Simulation summary

Task: estimate the rev-vdW-DF2 result for Al(C2H5)2Cp adsorbed on Al/Cu-terminated θ-CuAl2(101) (remark: this method missed its lab check).
Answer: formation energy (against Al(C2H5)2Cp(g)) -1.35 eV and formation energy (against Al(s), CH4(g) and H2(g)) 7.28 eV

Task: estimate the hybrid DFT (HSE06) result for a vacant C site near the interface of SiO$_{2}$ on 4H-SiC(1$\bar{1}$00) (3.7 Å into the 4H-SiC from interface 1, at a site bonded to 4 Si, Fermi level at the VBM of 4H-SiC, against graphite) (remark: one site in one model; not checked against measurements).
Answer: formation energy (charge +2) 1.80 eV, formation energy (charge +1) 3.12 eV, formation energy (charge 0) 4.73 eV, formation energy (charge -1) 7.46 eV and formation energy (charge -2) 10.27 eV

Q: What does RPBE//rev-vdW-DF2 give for adsorbed Ir(CH$_{3}$C(O)CHC(CH$_{2}$)O) on Ir(100) (remark: the same calculation in rev-vdW-DF2 missed its lab check)?
A: The formation energy (against Ir(s), CH4(g), H2O(g) and H2(g)) is 6.89 eV.

Task: estimate the rev-vdW-DF2 result for CHOH adsorbed on Ru(0001) precovered with 1.3 dmpd per nm² (1.59 nm² cell, dmpd: 2,4-dimethylpentadienyl) (remark: this method missed its lab check on clean surfaces; an adsorbed state may be short-lived).
Answer: formation energy (against CH4(g), H2O(g) and H2(g)) 1.31 eV